tetragonal Sn2Ni2La in I4/mmm, r2SCAN structure / HSE / ballistic conductance per area (across the (001) plane): 0.668 ×10¹⁵ S/m² / ballistic conductance per area (across the (100) plane): 0.534 ×10¹⁵ S/m² / ballistic conductance per area (across the (110) plane): 0.531 ×10¹⁵ S/m² / ballistic conductance per area (across the (101) plane): 0.583 ×10¹⁵ S/m² / ballistic conductance per area (across the (111) plane): 0.554 ×10¹⁵ S/m²
gaseous Mo(O)HBr3 / PBE0-D3(BJ) / dipole moment: 0.57 D / HOMO energy: -8.01 eV / calculated HOMO-LUMO gap: 3.27 eV / zero-point energy: 37.0 kJ/mol / standard entropy at 298 K: 395 J/(mol K) / harmonic wavenumber of the strongest infrared band: 303 cm-1